First-principles data

HSE06 run on BaSrB2F10 (Imm2) finished: mean electron effective mass = 0.55 electron masses
LDA run on tetragonal FH5Rb2Si (I4mm, #107) finished: mean electron effective mass = 0.56 electron masses
PBEsol run on orthorhombic cesium mercury indium selenide CsHg2InSe4 (I222, #23) finished: mean electron effective mass = 0.28 electron masses
HSE06 run on LaBiO2Te (I4mm) finished: mean electron effective mass = 0.21 electron masses
r²SCAN-L run on monoclinic Al4GaInSSe5 (Cm, #8) (remark: doubtful) finished: mean electron effective mass = 0.45 electron masses
LDA run on orthorhombic ordered GaP0.6As0.4 (Imm2, #44) finished: mean electron effective mass = 0.06 electron masses
LDA run on NaLiZnTe2 (P3m1) finished: mean electron effective mass = 0.10 electron masses
HLE17 run on orthorhombic AsSbSr3 (Pmmn, #59) finished: mean electron effective mass = 0.71 electron masses